Q: What does r2SCAN give for vacancy-assisted Zn migration in NiAl in Pm$\bar{3}$m, no. 221 (replacing aluminum, paired with a vacancy on the Al sublattice, rich limits from elemental solids or vacancy formation energy falling to zero, secondary compounds ignored) (remark: this method missed its lab check; an upper bound; diffusion in real samples may be far faster)?
A: The activation energy for diffusion including vacancy formation in the nickel-rich limit is 3.02 eV and the activation energy for diffusion including vacancy formation in the aluminum-rich limit is 4.08 eV.